Simulation summary

Q: What does r2SCAN give for a (110)-oriented WIr3Co2 surface (C2/m, monoclinic) (slab thickness = 10.1 Å)?
A: The work function is 4.70 eV.

Q: What does r2SCAN+SOC give for a (11-20)-oriented Ba6IrPt surface (R-3, rhombohedral) (slab thickness = 7.6 Å)?
A: The work function is 2.18 eV.

Q: What does r2SCAN give for a (110)-oriented LaHfRh2 surface (P4/mmm, tetragonal) (slab thickness = 4.6 Å)?
A: The work function is 3.22 eV.

Task: estimate the LDA result for a (110)-oriented TiPtAu surface (I4mm, tetragonal) (slab thickness = 11.8 Å).
Answer: work function 4.79 eV

Q: What does r2SCAN+D3(BJ) give for a (001)-oriented TaRhSi surface (Pnma, orthorhombic) (slab thickness = 10.9 Å)?
A: The work function is 4.21 eV.

Task: estimate the PBEsol result for a (100)-oriented ScMn2Al5 surface (I4/mmm, tetragonal) (slab thickness = 7.8 Å).
Answer: work function 4.34 eV

Task: estimate the SOGGA result for a (101)-oriented Sr2BiF2 surface (I4/mmm, tetragonal) (slab thickness = 11.6 Å) (remark: doubtful).
Answer: work function 1.93 eV

Task: estimate the HSE12s result for the (101) surface of ZrNb4Mn5 (P4/mmm) (9.0 Å film) (remark: doubtful: the cells may be in different spin or electronic states, so their differences needn't come from the stated change).
Answer: work function 3.63 eV

Q: What does r2SCAN give for a (110) film of FeIr4Zn (about 8 Å thick, with Co for the outermost Fe) (remark: doubtful)?
A: The work function is 5.14 eV.

Q: What does MS-B86bl give for a (11-20)-oriented TiAuAl surface (P-6m2, hexagonal) (slab thickness = 8.7 Å)?
A: The work function is 4.45 eV.

Task: estimate the LDA result for a (110)-oriented Mg4Ag5Bi surface (P4/mmm, tetragonal) (slab thickness = 9.5 Å).
Answer: work function 3.86 eV

Q: What does HSEsol give for a (110)-oriented Fe6CoPt2Ni surface (P4mm, tetragonal) (slab thickness = 3.8 Å)?
A: The work function is 4.81 eV.

Q: What does rev-vdW-DF2 give for the (110) surface of Ca3AgIn2 (P4/mmm) (7.8 Å film)?
A: The work function is 3.48 eV.

Q: What does optPBE-vdW give for the (010) surface of BaSr2RhO5 (Immm) (5.9 Å film)?
A: The work function is 3.79 eV.

Q: What does r2SCAN+SOC give for a (001)-oriented SrLaSi3 surface (Cmcm, orthorhombic) (slab thickness = 14.1 Å)?
A: The work function is 2.99 eV.

Q: What does PBEsol give for the (010) surface of Zr2Ta2MoC5 (Imm2) (4.5 Å film)?
A: The work function is 3.22 eV.